DFT results

| compound | space group | functional | dip position in the reflection spectrum [nm] | dip reflectivity R$_{dip}$ [%] |
|---|---|---|---|---|
| CaCuSn | Pnma | r²SCAN | 740 | 36 |
| Y$_{3}$Pt$_{3}$InSn$_{2}$ | #38 | r²SCAN | 480 | 45 |
| ScAu2Al2 | I4/mmm | r²SCAN | 570 | 54 |
| β-SrSi$_{2}$ | #141 | r²SCAN | 490 | 35 |